[HSE] (100) TaVSi surface [#129], 15.8 Å thick film: density of states within about 0.2 eV of the Fermi level = 0.451 states/eV per atom
[r2SCAN+SOC] (001) NbRhAs₂ surface [#62], 12.7 Å thick film: surface energy = 1.9 J/m2
[r2SCAN+SOC] Au₂SiTe₄ [#121]: density of states within about 0.2 eV of the Fermi level = 0.581 states/eV per atom
[HSE] Ge₅Te₆ [#12]: density of states within about 0.4 eV of the Fermi level = 0.389 states/eV per atom
[HISS] TiMo₂Al₂, (100)-oriented slab, film thickness ~10 Å, plane indexed on the ordered lattice: density of states within about 0.2 eV of the Fermi level = 0.372 states/eV per atom
[GGA-PBEsol] Ta₃TiC₂Sn₂ [#156]: volume = 15 Å³/atom
[vdW-DF-cx] CuAgAl₂S₂Te₂ [#1] (remark: doubtful: it includes the strain energy of another functional's geometry): energy of formation = -0.5 eV/atom
[r²SCAN] Fe₂Pt₂Ni₅ [#12]: volume = 12 Å³/atom
[BEEF-vdW] Pd3Cu7 [C2/m], (100) surface, 19.3 Å film: work function = 4.6 eV
[HSE] (110) LaYInGa surface [#99], 13.0 Å thick film (remark: doubtful: it includes the strain energy of another functional's geometry): surface energy = 0.9 J/m2
[SevenNet-l3i5 (machine-learned potential)] InAlPAs [I212121], neutral F interstitial, 32-atom cell, from the pure elements: defect formation energy = -2.5 eV
[LDA] (100) Ga₂BAs₂Sb surface [#44], 3.9 Å thick film: electron affinity = 3.9 eV
[MACE-MPA-0 (machine-learned potential)] FeAlSi [I4mm], neutral Fe-on-Al antisite, 27-atom cell, from the pure elements: defect formation energy = 0.6 eV
[GGA-PBEsol] La₆Ni₆Au₆Sn₁₁Sb [#35]: density of states within about 0.4 eV of the Fermi level = 0.411 states/eV per atom
[r²SCAN] GaAl₂AsSb₂ [#156], S_As center (next to 4 Al), 1-in-8 replacement: calculated gap between filled and empty levels = 0.000 eV
[GGA-PBEsol] MnCu₂Ga [#225]: net moment = 0.9 μB/atom
[HISS] Y₈AuGe₅ [#82], Ga_Ge center (site 1 of 2), 1-in-10 replacement: density of states within about 0.4 eV of the Fermi level = 0.386 states/eV per atom
[r²SCAN] Sr₄GeTeI₂ [#10]: lattice constant a = 8.302 Å, lattice constant b = 4.745 Å, lattice constant c = 8.367 Å
[HISS] (110) NbPdSi surface [#62], 4.9 Å thick film (remark: doubtful: it includes the strain energy of another functional's geometry): surface energy = 2.4 J/m2
[r²SCAN] (11-20) Cd₅SSe₃Te surface [#160], 8.6 Å thick film: ionization energy = 5.9 eV
[HSE] LiCl [#136]: calculated band gap = 7.3 eV; vs lab value: LiCl (rock-salt, Fm-3m): band gap 9.5 eV (approximate)
[r2SCAN+SOC] La3PdSn3Ge2 [P-62m], (10-10) surface, 19.8 Å film: work function = 2.6 eV
[MACE-MPA-0 (machine-learned potential)] (001) YNiAu surface [#14], 13.7 Å thick film: surface energy = 1.2 J/m2
[HSE] CrAl2 [I41/amd]: calculated band gap = 0.0 eV
[r²SCAN] LaY3Bi2AsTe [C2/m]: density of states within about 0.4 eV of the Fermi level = 0.313 states/eV per atom, energy of mixing from La4Bi2AsTe and Y4Bi2AsTe in the P2/m structure = 26.21 meV/atom
[GGA-PBEsol] Ti₄TaN₄ [#87]: volume = 10 Å³/atom
[r²SCAN] Zr₅Sn₃Si [#193]: lattice constant a = 8.675 Å, lattice constant c = 5.877 Å
[r²SCAN] BaMg₂Ag₄Zn [#166]: lattice constant a = 4.642 Å, lattice constant c = 29.16 Å
[r²SCAN] Au₃Ag₂In [#59]: lattice constant a = 4.852 Å, lattice constant b = 8.671 Å, lattice constant c = 5.144 Å
[HSE] Al₃GaNPAs₂ [#8]: energy of formation = -0.6 eV/atom
[rVV10] BaPbHf₂O₆ [#38], In_Hf center, 1-in-6 replacement (remark: doubtful: the moment doesn't fit the electron count, so bands are partly filled on this k-mesh): net spin moment of the cell = 0.781 μB, largest spin moment on one atom = 0.059 μB
[r²SCAN] (0001) Fe₄Co₃ surface [#166], 11.3 Å thick film: work function = 4.0 eV